Computed values

Calculations on O vacancy in the vicinity of the a-InGaZnO4/a-Al2O3 interface (at a depth of 2.5 Å in amorphous InGaZnO4 from interface 2, with 1 Ga, 2 In and 1 Zn nearest neighbors) with HSE06 hybrid DFT (remark: one site in one model; this method missed its lab check) yield a Fermi contact coupling of 69Ga at the atom carrying the most spin, charge state +1 of 1752.5 MHz. With HSE06 hybrid DFT, we obtain for an O vacancy near the interface of Al2O3 on Al0.25Ga0.75N(0001) (1.1 Å into the amorphous Al2O3 from interface 2, the N face, (000-1), of Al0.25Ga0.75N against Al2O3, at a site bonded to 3 Al) (remark: one site in one model; the defect moves or rebonds away from this site; this method missed its lab check) a Fermi contact coupling of 69Ga at the atom carrying the most spin, charge state +1 of 184.3 MHz. With HSE06 hybrid DFT, we obtain for N-vacancy defect near the interface between Al2O3 and GaN(0001) (in GaN, 6.1 Å from interface 2 (GaN (000-1), N face, against Al2O3), 4 Ga neighbours) (remark: one site in one model; this method missed its lab check) a Fermi contact coupling of 69Ga at the atom carrying the most spin, charge state +2 of 143.2 MHz. With HSE06 hybrid DFT, we obtain for O vacancy in the vicinity of the a-In3GaZn2O8/a-HfO2 interface (at a depth of 1.7 Å in amorphous In3GaZn2O8 from interface 1, with 1 Ga, 2 In and 1 Zn nearest neighbors) (remark: one site in one model; this method missed its lab check) a Fermi contact coupling of 69Ga at the atom carrying the most spin, charge state +1 of 1594.1 MHz. Calculations on V_O + H near the interface of a-SiO2 on a-InGaZnO4 (z = 2.2 Å into amorphous InGaZnO4, with z = 0 at interface 1) with HSE06 hybrid DFT (remark: one site in one model; the passivant doesn't stay bonded at the defect; its depth differs with its charge; this method missed its lab check) yield a Fermi contact coupling of 69Ga at the atom carrying the most spin, charge state +2 of 1501.9 MHz. Calculations on an N vacancy near the interface of SiO2 on GaN(1-100) (0.6 Å into the GaN from interface 2, at a site bonded to 3 Ga + 1 Si) with HSE06 hybrid DFT (remark: one site in one model; the defect moves or rebonds away from this site; this method missed its lab check) yield a Fermi contact coupling of 69Ga at the atom carrying the most spin, charge state +2 of 4173.3 MHz. With HSE06 hybrid DFT, we obtain for an O vacancy next to 2 substitutional N on 2 neighboring O sites, near the interface of amorphous HfO2 on amorphous InGaZn4O7 (z = 0.6 Å into amorphous InGaZn4O7, with z = 0 at interface 1) (remark: one site in one model; this method missed its lab check) a Fermi contact coupling of 69Ga at the atom carrying the most spin, charge state -1 of 1419.2 MHz.